DFT results

[r2SCAN with a full core hole] amorphous indium gallium zinc oxide with an atomic ratio of In:Ga:Zn = 3:2:1, O atom (neighbours Ga at 1.86 Å (which has 4 O), In at 2.11 Å (5 O), In at 2.20 Å (6 O)), defect-free quenched configuration #5, spectral broadening 1 eV, measured ZnO peak used as the energy calibration standard (remark: such values missed their lab check; a learned potential made the glass): rising-edge energy at 0.25 Mb in the O K-edge absorption spectrum = 531.82 eV, O K-edge XAS intensity-weighted average energy (IWAE, 528–548 eV) = 538.24 eV, 1st peak energy in O K-XANES (of 4 peaks) = 533.8 eV, position of the 2nd of 4 oxygen K-edge absorption peaks = 536.6 eV, O K-edge photoabsorption peak location (no. 3 of 4) = 541.9 eV, photon energy of the 4th of 4 absorption maxima at the oxygen K edge = 544.2 eV
[LAK with a full core hole on r2SCAN geometries] amorphous indium gallium zinc oxide with an atomic ratio of In:Ga:Zn = 10:1:1, O atom (neighbours In at 2.11 Å (which has 5 O), In at 2.20 Å (5 O), In at 2.21 Å (5 O), In at 2.30 Å (4 O); 2.7 Å from the defect) at an O vacancy (charge 0; the missing O was bonded to 4 In; nearest metals In at 1.5 Å, In at 1.9 Å, In at 2.4 Å, In at 2.6 Å and In at 3.7 Å), convolved with a 1 eV broadening function, energies calibrated on the observed peak of ZnO (remark: such values missed their lab check; a learned potential made the glass; includes a lasting rearrangement of the glass): rising-edge energy at 0.25 Mb in the O K-edge absorption spectrum = 531.35 eV, O K-edge XAS intensity-weighted average energy (IWAE, 528–548 eV) = 538.06 eV, 1st peak energy in O K-XANES (of 2 peaks) = 533.0 eV, position of the 2nd of 2 oxygen K-edge absorption peaks = 536.2 eV
[r2SCAN with a full core hole] amorphous In-Ga oxide (In:Ga = 1:1), O atom (neighbours Ga at 2.01 Å (which has 5 O), In at 2.16 Å (5 O), In at 2.24 Å (4 O), In at 2.34 Å (6 O); 2.62 Å from the defect) at an O vacancy (charge +2; the missing O was bonded to 2 In and 1 Ga; nearest metals In at 2.3 Å, In at 2.4 Å, Ga at 3.3 Å, In at 3.4 Å and In at 3.6 Å), 1 eV broadening, energy scale calibrated to ZnO's measured peak (remark: such values missed their lab check; a learned potential made the glass): rising-edge energy at 0.25 Mb in the O K-edge absorption spectrum = 531.78 eV, O K-edge XAS intensity-weighted average energy (IWAE, 528–548 eV) = 538.16 eV, 1st peak energy in O K-XANES (of 2 peaks) = 533.0 eV, position of the 2nd of 2 oxygen K-edge absorption peaks = 539.2 eV
[r2SCAN with a full core hole] amorphous Ga-Zn oxide (Ga:Zn = 1:1), O atom (neighbours Ga at 1.83 Å (which has 4 O), Ga at 1.83 Å (4 O), Zn at 2.05 Å (5 O)), defect-free, quenched sample 1, 1 eV broadening, energy scale calibrated to ZnO's measured peak (remark: such values missed their lab check; a learned potential made the glass): rising-edge energy at 0.25 Mb in the O K-edge absorption spectrum = 532.55 eV, O K-edge XAS intensity-weighted average energy (IWAE, 528–548 eV) = 538.70 eV, 1st peak energy in O K-XANES (of 3 peaks) = 535.6 eV, position of the 2nd of 3 oxygen K-edge absorption peaks = 537.9 eV, O K-edge photoabsorption peak location (no. 3 of 3) = 541.0 eV
[r2SCAN with a full core hole] amorphous In-Zn mixed oxide with a molar In-to-Zn ratio of 1:5, O atom (neighbours Zn at 1.97 Å (which has 5 O), Zn at 2.02 Å (4 O), Zn at 2.05 Å (4 O), Zn at 2.15 Å (5 O)), defect-free quenched configuration #3, spectral broadening 1 eV, measured ZnO peak used as the energy calibration standard (remark: such values missed their lab check; a learned potential made the glass): rising-edge energy at 0.25 Mb in the O K-edge absorption spectrum = 531.49 eV, O K-edge XAS intensity-weighted average energy (IWAE, 528–548 eV) = 538.68 eV, 1st peak energy in O K-XANES (of 3 peaks) = 533.2 eV, position of the 2nd of 3 oxygen K-edge absorption peaks = 536.8 eV, O K-edge photoabsorption peak location (no. 3 of 3) = 541.4 eV
[r2SCAN with a full core hole] amorphous Ga-Zn mixed oxide with a molar Ga-to-Zn ratio of 1:5, O atom (neighbours Ga at 1.85 Å (which has 4 O), Zn at 1.91 Å (4 O), Zn at 1.98 Å (3 O); 2.44 Å from the defect) at an O vacancy (charge 0; the missing O was bonded to 1 Ga and 3 Zn; nearest metals Zn at 1.3 Å, Zn at 1.6 Å, Zn at 1.8 Å, Ga at 2.3 Å and Zn at 3.3 Å), convolved with a 1 eV broadening function, energies calibrated on the observed peak of ZnO (remark: such values missed their lab check; a learned potential made the glass): rising-edge energy at 0.25 Mb in the O K-edge absorption spectrum = 531.88 eV, O K-edge XAS intensity-weighted average energy (IWAE, 528–548 eV) = 538.66 eV, 1st peak energy in O K-XANES (of 2 peaks) = 535.1 eV, position of the 2nd of 2 oxygen K-edge absorption peaks = 543.8 eV
[r2SCAN with half a core hole] amorphous indium gallium zinc oxide with an atomic ratio of In:Ga:Zn = 5:1:6, O atom (neighbours Zn at 1.98 Å (which has 5 O), Zn at 2.02 Å (4 O), In at 2.20 Å (6 O), In at 2.33 Å (5 O)), defect-free quenched configuration #5, spectral broadening 1 eV, measured ZnO peak used as the energy calibration standard (remark: such values missed their lab check; a learned potential made the glass): rising-edge energy at 0.25 Mb in the O K-edge absorption spectrum = 531.83 eV, O K-edge XAS intensity-weighted average energy (IWAE, 528–548 eV) = 538.41 eV, 1st peak energy in O K-XANES (of 5 peaks) = 534.1 eV, position of the 2nd of 5 oxygen K-edge absorption peaks = 538.9 eV, O K-edge photoabsorption peak location (no. 3 of 5) = 541.8 eV, photon energy of the 4th of 5 absorption maxima at the oxygen K edge = 543.3 eV
[r2SCAN with half a core hole] amorphous Ga-Zn mixed oxide with a molar Ga-to-Zn ratio of 5:1, O atom (neighbours Ga at 1.85 Å (which has 4 O), Ga at 1.87 Å (5 O), Zn at 2.08 Å (4 O)), defect-free quenched configuration #2, spectral broadening 1 eV, measured ZnO peak used as the energy calibration standard (remark: such values missed their lab check; a learned potential made the glass): rising-edge energy at 0.25 Mb in the O K-edge absorption spectrum = 532.75 eV, O K-edge XAS intensity-weighted average energy (IWAE, 528–548 eV) = 538.85 eV, 1st peak energy in O K-XANES (of 2 peaks) = 534.6 eV, position of the 2nd of 2 oxygen K-edge absorption peaks = 537.7 eV
[r2SCAN with a full core hole] amorphous Ga-Zn mixed oxide with a molar Ga-to-Zn ratio of 1:2, O atom (neighbours Ga at 1.93 Å (which has 4 O), Ga at 1.97 Å (4 O), Zn at 2.05 Å (4 O), Ga at 2.08 Å (4 O); 2.69 Å from the defect) at an O vacancy (charge +2; the missing O was bonded to 2 Ga and 2 Zn; nearest metals Ga at 2.1 Å, Zn at 2.4 Å, Zn at 2.8 Å, Ga at 3.0 Å and Zn at 3.4 Å), convolved with a 1 eV broadening function, energies calibrated on the observed peak of ZnO (remark: such values missed their lab check; a learned potential made the glass; includes a lasting rearrangement of the glass): rising-edge energy at 0.25 Mb in the O K-edge absorption spectrum = 533.05 eV, O K-edge XAS intensity-weighted average energy (IWAE, 528–548 eV) = 538.51 eV, 1st peak energy in O K-XANES (of 3 peaks) = 534.8 eV, position of the 2nd of 3 oxygen K-edge absorption peaks = 537.3 eV, O K-edge photoabsorption peak location (no. 3 of 3) = 545.8 eV
[LAK with a full core hole on r2SCAN geometries] amorphous In-Zn mixed oxide with a molar In-to-Zn ratio of 1:2, O atom (of a hydroxyl; neighbours Zn at 1.99 Å (which has 4 O), Zn at 2.13 Å (4 O), In at 2.29 Å (6 O); H at 0.989 Å; 0.99 Å from the defect) at interstitial H (charge +1; as a hydroxyl; nearest metals Zn at 2.5 Å, Zn at 2.5 Å, In at 2.7 Å, In at 2.9 Å and Zn at 3.1 Å), convolved with a 1 eV broadening function, energies calibrated on the observed peak of ZnO (remark: such values missed their lab check; a learned potential made the glass; includes a lasting rearrangement of the glass): rising-edge energy at 0.25 Mb in the O K-edge absorption spectrum = 533.65 eV, O K-edge XAS intensity-weighted average energy (IWAE, 528–548 eV) = 539.29 eV, 1st peak energy in O K-XANES (of 2 peaks) = 538.0 eV, position of the 2nd of 2 oxygen K-edge absorption peaks = 545.9 eV
[r2SCAN with a full core hole] amorphous In-Zn mixed oxide with a molar In-to-Zn ratio of 5:1, O atom (neighbours Zn at 1.95 Å (which has 5 O), Zn at 2.04 Å (5 O), In at 2.18 Å (5 O), In at 2.24 Å (6 O)), defect-free quenched model 5 in its rearranged, lower-energy state, convolved with a 1 eV broadening function, energy axis calibrated on the observed ZnO peak (remark: such values missed their lab check; a learned potential made the glass): rising-edge energy at 0.25 Mb in the O K-edge absorption spectrum = 532.08 eV, O K-edge XAS intensity-weighted average energy (IWAE, 528–548 eV) = 538.23 eV, 1st peak energy in O K-XANES (of 3 peaks) = 534.8 eV, position of the 2nd of 3 oxygen K-edge absorption peaks = 537.2 eV, O K-edge photoabsorption peak location (no. 3 of 3) = 546.2 eV
[r2SCAN with a full core hole] amorphous In-Zn mixed oxide with a molar In-to-Zn ratio of 2:1, O atom (neighbours Zn at 2.08 Å (which has 5 O), In at 2.15 Å (6 O), In at 2.20 Å (5 O), In at 2.40 Å (5 O), In at 2.42 Å (6 O)), defect-free quenched configuration #5, spectral broadening 1 eV, measured ZnO peak used as the energy calibration standard (remark: such values missed their lab check; a learned potential made the glass): rising-edge energy at 0.25 Mb in the O K-edge absorption spectrum = 531.63 eV, O K-edge XAS intensity-weighted average energy (IWAE, 528–548 eV) = 538.05 eV, 1st peak energy in O K-XANES (of 3 peaks) = 533.1 eV, position of the 2nd of 3 oxygen K-edge absorption peaks = 534.6 eV, O K-edge photoabsorption peak location (no. 3 of 3) = 538.9 eV